Crystal, Space group, Functional, Density [g/cm3], Decomposition energy (negative if stable) [meV atom⁻¹], Cohesion energy [eV per atom], Total DOS at the Fermi energy [per eV per atom]
Sc3Hf2N, P63/mmc, r2SCAN, 7.02, 107, 5.56, 0.69